Simulation summary

Pd in place of Co at the interface of CoSi2(001) on Si(001), sevenfold, 1.69×10¹⁴ per cm²; HSE06 hybrid DFT (remark: an idealized interface; the same calculation in r2SCAN failed its lab check); Φ$_{Bn}$ 0.62 eV; Φ$_{Bp}$ 0.53 eV
Ag(111) on CdF2(111) (fluorite structure); r2SCAN+rVV10 with HSE06 band edges; electron barrier height 0.57 eV